First-principles data

| Compound | System | Method | Remark | Result |
|---|---|---|---|---|
| amorphous Ta2O5 surface bearing 4.7 OH groups per nm² | reaction OH* + BuSH → SBu* + H2O (BuSH = butanethiol), 1.27 nm² of surface per supercell | r²SCAN+rVV10 | one patch of a glass that a learned potential made; the slab has a lower form | Bader charge of the reacting Ta atom at the transition state 2.92 e; Bader charge of the reacting O atom at the transition state -1.22 e; Bader charge of the reacting S atom at the transition state -0.46 e; Bader charge of the reacting H atom at the transition state 0.44 e |
| amorphous SiO2 with 4.1 OH per nm² | reaction O-H* + TaCl5 → O-TaCl4* + HCl, 1.45 nm² cell | r²SCAN+rVV10 | one patch of a glass that a learned potential made; the saddle may be that of another motion; the slab has a lower form | Bader charge of the reacting Ta atom at the transition state 2.67 e; Bader charge of the reacting Cl atom at the transition state -0.33 e |
| bare Ru(0001) | reaction Ta(NMe2)5 → Ta(NMe2)4* + NMe2* (Ta(NMe2)5 = pentakis(dimethylamido)tantalum), 1.01 nm² cell | r²SCAN+rVV10 | crowded by its periodic images | Bader charge of the reacting Ta atom at the transition state 2.27 e; Bader charge of the reacting N atom at the transition state -1.07 e |
| bare cubic TaN(100), distorted | reaction MoO2Cl2 → MoO2Cl* + Cl*, 1.54 nm² of surface per supercell | r²SCAN+rVV10 | a structure isn't fully relaxed; the ideal slab's distortion is peculiar to this cell; the saddle may be that of another motion | Bader charge of the reacting Ta atom at the transition state 2.01 e; Bader charge of the reacting N atom at the transition state -1.63 e; Bader charge of the reacting Mo atom at the transition state 1.57 e; Bader charge of the reacting Cl atom at the transition state -0.69 e |